DFT results

[TM] In2Au3AgY2 [No. 115]: density of states within about 0.4 eV of the Fermi level = 0.379 states/eV per atom, energy of mixing from YAg2In and YAu2In in the Fm-3m structure = -5.658 meV/atom
[HSE06] V2GaInO8 [No. 12]: calculated band gap = 4.76 eV
[r²SCAN+rVV10] LiZnSbO4 [I-4]: calculated band gap = 2.47 eV
[HSE06] Ag2HgSiS2Se2 [C2]: lowest optical phonon at the zone centre (negative if imaginary) = 27.29 cm⁻¹
[r²SCAN] ZnRu2W [No. 225], at 7.5 GPa: lattice constant a = 6.026 Å, density = 13.70 g/cm³, mean distance to the nearest neighbour = 2.610 Å, shortest distance from W to its first shell of neighbours = 2.610 Å, longest distance from W to its first shell of neighbours = 2.610 Å, change in volume = -2.495 %
[PBEsol] Cu2In [Cmcm], +1.5% biaxial strain in the (001) plane: density of states within about 0.2 eV of the Fermi level = 0.280 states/eV per atom, energy relative to the unstrained cell = 1.932 meV/atom, mean in-plane stress, positive in tension = 1.564 GPa
[PBEsol] CsLiCdSe2 [I-4m2]: bulk modulus = 25 GPa
[vdW-DF-cx] CdTlFBr2 [No. 11]: calculated band gap = 3.19 eV
[HSE06] CuNiIr [No. 107]: calculated band gap = 0.00 eV
[HSE06] Zn2Mg4S4TeSe [No. 8], [001], [010] shear strain component = +1.5% (remark: without LO-TO splitting): highest zone-center phonon = 349 cm⁻¹
[r²SCAN] Cu4RhCa [No. 216]: volume = 14.1 Å³ per atom
[PBEsol] YTlTe2 [No. 160]: formation energy = -1.02 eV per atom
[r²SCAN+SOC] GaAuLa [No. 44]: density of states within about 0.4 eV of the Fermi level = 0.442 states/eV per atom
[PBEsol] In2V2N [No. 166] (remark: doubtful: the cell is unstable against strain in DFT): elastic constant C11 = 41.68 GPa, elastic constant C12 = -73.88 GPa, elastic constant C13 = 166.7 GPa, elastic constant C33 = 212.0 GPa, elastic constant C44 = 48.55 GPa
[PET-OMAD-S+D3(BJ) (machine-learned potential)] AlIrTiMg [No. 216]: volume = 14.4 Å³ per atom
[PBEsol] MnP-type IrSi [No. 62]: elastic Debye temperature = 377.9 K
[PBEsol] SnCd3S4 [No. 121], lattice fixed to that of Cd3SnSe4: lowest optical phonon at the zone centre (negative if imaginary) = 58.80 cm⁻¹, mean electronic relative permittivity = 6.947, long-wavelength refractive index (mean over directions) = 2.636
[HSE06] NiAs-type ScTe, -1.5% [11-20] uniaxial strain: lowest optical phonon at the zone centre (negative if imaginary) = 122.1 cm⁻¹
[CHGNet 0.3.0 (machine-learned potential)] Al3InN4 [No. 160], (0001)-plane biaxial strain: +2.4%: energy relative to the unstrained cell = 11.67 meV/atom, mean in-plane stress, positive in tension = 6.556 GPa
[MS0] Ti3Te [No. 221]: density of states within about 0.2 eV of the Fermi level = 1.252 states/eV per atom
[r²SCAN] ThCr2Si2-type Ru2BaAs2 [No. 139]: density of states within about 0.2 eV of the Fermi level = 0.343 states/eV per atom, Drude plasma energy (mean over directions) = 2.978 eV, Drude plasma energy (in the basal plane) = 3.258 eV, Drude plasma energy (along c) = 2.316 eV, resistivity times mean free path, ρλ (mean over directions) = 26.97 10⁻¹⁶ Ω m², resistivity times mean free path, ρλ (in the basal plane) = 23.54 10⁻¹⁶ Ω m²
[PBEsol] V4MgC2Sb [P-6m2]: density of states within about 0.2 eV of the Fermi level = 0.778 states/eV per atom, shear modulus (Hill average) = 78.75 GPa, Young's modulus (Hill average) = 193.9 GPa, elastic constant C11 = 223.1 GPa, elastic constant C12 = 49.27 GPa, elastic constant C13 = 79.84 GPa
[r²SCAN] MgCrO4 [Cmcm]: lowest optical phonon at the zone centre (negative if imaginary) = 133.6 cm⁻¹, mean lattice thermal conductivity at 300 K = 9.660 W/(m K), mean lattice thermal conductivity at 300 K with a single isotope of each element = 9.758 W/(m K)
[HSE06] IrB [No. 194]: volume = 10.3 Å³ per atom